Compound & Space group & System & Method & Remark & Result \\
\hline
Sr$_{3}$Al$_{2}$SnO$_{9}$ & P$\bar{3}$m1 & neutral hydrogen interstitial defect, 45-atom cell, from the pure elements & HSE06 & doubtful: it includes the strain energy of another functional's geometry & defect formation enthalpy ΔH$_{f}$ -2.4 eV \\
Ba$_{3}$CaIr$_{2}$O$_{9}$ & P$\bar{3}$m1 & neutral nitrogen interstitial defect, 30-atom cell, from the pure elements & HSE06 & doubtful: it includes the strain energy of another functional's geometry & defect formation enthalpy ΔH$_{f}$ 2.6 eV \\
Nb3Rh & P4/mmm & neutral Nb vacancy (next to 8 Nb), 32-atom cell & r2SCAN & - & average DOS within approximately ±0.4 eV of the Fermi level 0.878 states/eV per atom \\
h-ditungsten trinitride & - & two-dimensional structure, 3 layers & r2SCAN+rVV10 & - & calculated E$_{g}$ 0.0 eV \\
InGeO$_{3}$ & P$\bar{3}$1m & - & HSE06 & - & calculated largest E$_{g}$ near the Fermi energy 2.732 eV; calculated HOMO-LUMO gap 2.732 eV \\
Fe3CoPt2Ni2 & Pmmm & - & PBEsol & - & average DOS within approximately ±0.4 eV of the Fermi level 0.897 states/eV per atom; electron spin polarization in an energy window around E$_{F}$ -31.62 %; maximum local spin moment 2.850 Bohr magnetons \\
W2SeTe3 & P2/m & - & HSE06 & - & calculated E$_{g}$ 1.2 eV \\
Cr$_{4}$VTe$_{8}$ & P$\bar{3}$m1 & - & HISS & - & average DOS within approximately ±0.4 eV of the Fermi level 0.235 states/eV per atom; electron spin polarization in an energy window around E$_{F}$ 48.09 %; maximum local spin moment 3.696 Bohr magnetons \\
Ag$_{2}$In & Pnma & (1 0 0) face, 11.9 Å film & r2SCAN+D4 & - & E$_{vac}$ − E$_{F}$ 4.3 eV \\
Ti$_{3}$Ru$_{2}$ & P4/mmm & (1 0 1) face, 11.9 Å film & SevenNet-l3i5 (machine-learned potential) & - & specific surface energy 2.1 J m⁻² \\
Ta$_{2}$W$_{2}$Mo & R$\bar{3}$m & - & MACE-MPA-0 (machine-learned potential) & - & ΔE$_{f}$ -0.1 eV atom⁻¹ \\
Co$_{2}$ZnGe & P4/mmm & - & r2SCAN & - & average DOS within approximately ±0.2 eV of the Fermi level 0.569 states/eV per atom; mean Fermi speed 2.530 10⁵ m/s \\